HSE06-D3(BJ)//r2SCAN+rVV10 gives the reaction O-VO(OiPr)2* + H2O → O-VO(OH)(OiPr)* + iPrOH (co-reactant's ligand exchange; following O-H* + VO(OiPr)3 → O-VO(OiPr)2* + iPrOH; the grafted V is bonded to one O of the surface) on α-cristobalite SiO2(101) with 4.9 single silanols per nm² (1.63 nm² cell) (remark: not checked against measurements; the reference surface relaxed to a lower form) a precursor-state adsorption energy before reaction (negative = bound) of -0.69 eV, an E(separated products) − E(separated reactants) of 0.33 eV, an E_rxn at the most stable site found (separated products vs. separated reactants) of 0.28 eV, a reaction energy ΔE, separated reactants → adsorbed products (before desorption) of -0.50 eV and a product desorption energy of 0.84 eV.